When beta-Ba2TiO4 is calculated with the study of doping limits (r2SCAN, against HSE06's band edges), the n-type doping limit below the conduction-band bottom is 0.33 eV and the p-type doping limit above the valence-band top is 1.13 eV.
We ran the study of doping limits (r2SCAN, against HSE06's band edges) on ScS2 (space group C2/m) and found that its n-type doping limit below the conduction-band bottom is 0.23 eV.
We ran the study of doping limits (r2SCAN, against HSE06's band edges) on Ti(CN2)2 (space group Pn-3m) and found that its n-type doping limit below the conduction-band bottom is -0.42 eV.
We ran the study of doping limits (r2SCAN+rVV10, against HSE06's band edges) on Ba2Bi3SbO12 (space group P-31m) and found that its n-type doping limit below the conduction-band bottom is -0.42 eV.
When hexagonal Bi2Ge2Te5 (space group P-3m1) is calculated with the study of doping limits (r2SCAN+rVV10, against HSE06's band edges), the n-type doping limit below the conduction-band bottom is 0.70 eV, the p-type doping limit above the valence-band top is 0.30 eV and the higher doping limit is 0.70 eV.
When GeAs4Te7 (space group P-3m1) is calculated with the study of doping limits (r2SCAN+rVV10, against HSE06's band edges), the n-type doping limit below the conduction-band bottom is 0.55 eV and the p-type doping limit above the valence-band top is -0.02 eV.
We ran the study of doping limits (r2SCAN, against HSE06's band edges) on Ca3C3Se (space group P-6m2) and found that its n-type doping limit below the conduction-band bottom is -0.34 eV, its p-type doping limit above the valence-band top is 0.77 eV and its higher doping limit is 0.77 eV.
We ran the study of doping limits (r2SCAN, against HSE06's band edges) on Rb4SrO2(O2) (space group Cccm) and found that its n-type doping limit below the conduction-band bottom is 1.64 eV.
We ran the study of doping limits (r2SCAN+rVV10, against HSE06's band edges) on chalcopyrite MgGeSb2 and found that its n-type doping limit below the conduction-band bottom is 0.13 eV, its p-type doping limit above the valence-band top is -0.10 eV and its lower doping limit is -0.10 eV.
When SmEr3S6 (space group P21/m) is calculated with the study of doping limits (r2SCAN, against HSE06's band edges), the n-type doping limit below the conduction-band bottom is -0.81 eV and the p-type doping limit above the valence-band top is -0.13 eV.
We ran the study of doping limits (r2SCAN, against HSE06's band edges) on Cu2HgSnTeS3 (space group Cm) and found that its n-type doping limit below the conduction-band bottom is -0.19 eV and its p-type doping limit above the valence-band top is 0.03 eV.
When Cs2ZnZrSe4 (space group Fddd) is calculated with the study of doping limits (r2SCAN+rVV10, against HSE06's band edges), the n-type doping limit below the conduction-band bottom is 0.83 eV, the p-type doping limit above the valence-band top is 0.07 eV and the higher doping limit is 0.83 eV.